formula & symmetry & functional & result \\
\hline
Ag2 Pd5 & C2/c, no. 15 & DFT-r2SCAN & min. internuclear distance 2.754 Å \\
Ag2 In2 S1 Te3 & C2, no. 5 & vdW-DF2 & formation enthalpy -0.33 eV/atom \\